Computed values

1. a shorted capacitor of polar (Pca21) Hf0.5Zr0.5O2 (111) between Pt(111) electrodes, 8 cation planes thick, ordered alloy, fcc Pt strained to fit the film, abrupt single-domain model, polarization counted from cubic fluorite: LDA on r2SCAN+rVV10 geometries (remark: the same calculation in HSE06 missed its lab check; an electrode reconstructed) electron SBH at the interface on the tail side of the polarization vector 2.06 eV, Φn (P pointing toward the interface) 2.04 eV, depth of the valence-band maximum below the electrode Fermi level (P away from the interface) 1.91 eV, φBp at the interface where P points from the film into the electrode 1.93 eV
2. a shorted capacitor of tetragonal (P4mm) BaTiO3 (001) on SrO-ended SrRuO3(001) and under Pd(001), 17 cation planes thick, ending in TiO2, cubic perovskite SrRuO3 and fcc Pd strained to fit the film, abrupt single-domain model, polarized away from the top interface: spin-polarized r2SCAN+rVV10 on geometries relaxed without spin (remark: the same calculation in HSE06 missed its lab check; sensitive to spin; a band edge is near the Fermi level in r2SCAN+rVV10, so carriers may spill into the film) electron SBH at the interface on the tail side of the polarization vector 0.53 eV, Φn (P pointing toward the interface) 0.07 eV, depth of the valence-band maximum below the electrode Fermi level (P away from the interface) 1.69 eV, φBp at the interface where P points from the film into the electrode 2.15 eV